DFT results

With r2SCAN+rVV10, we obtain for a (21$\bar{3}$0)-oriented surface of indium aluminum oxide (InAlO$_{3}$) (P6$_{3}$/mmc) a surface energy of 1.6 J/m².
Calculations on a (211)-oriented surface of zirconium zinc oxide (Zr$_{4}$Zn$_{2}$O) (Fd$\bar{3}$m) with r2SCAN yield a surface energy of 1.9 J/m².
With r2SCAN+rVV10, we obtain for the (11-20) surface of CaMgZnP2 (P3m1) a surface energy of 1.1 J/m².
With r2SCAN+rVV10, we obtain for a (0001)-oriented surface of neodymium nitride (Nd$_{2}$N) (R$\bar{3}$m) a surface energy of 0.9 J/m².
With r2SCAN, we obtain for a (310)-oriented surface of La-Ni-In compound LaNi$_{2}$In$_{2}$ (C2/m) (NM calculation) a surface energy of 0.9 J/m².
With r2SCAN, we obtain for the (100) surface plane of CaBe2Ge2-type SmNi2As2 (non-spin-polarized) a surface energy of 1.1 J/m².
Calculations on the (041) surface of Cr2AlB2 (Cmmm) with r2SCAN yield a surface energy of 2.3 J/m².
Calculations on a (010)-oriented surface of Ga$_{2}$Si$_{2}$O$_{7}$ (P$\bar{1}$) with r2SCAN yield a surface energy of 0.5 J/m².
Calculations on a (100)-oriented surface of Ti-Ta-Rh compound Ti$_{6}$TaRh$_{5}$ (Immm) with r2SCAN yield a surface energy of 2.1 J/m².
With r2SCAN, we obtain for a (312)-oriented surface of zirconium aluminum germanide (Zr$_{4}$AlGe) (I422) a surface energy of 1.9 J/m².
Calculations on a (110)-oriented surface of Nb-Ir compound Nb$_{3}$Ir (Pm$\bar{3}$n) with r2SCAN yield a surface energy of 2.9 J/m².
With r2SCAN+rVV10, we obtain for a (210)-oriented surface of strontium zinc antimonide (SrZnSb$_{2}$) (Pnma) a surface energy of 0.6 J/m².